Computed values

At the r2SCAN level, a gallium dopant on a titanium site in anatase titania [I4<sub>1</sub>/amd, No. 141] (remark: this charge state isn't settled) shows a local moment on the Ga atom (charge +2, in its PAW sphere) of -0.01 μB.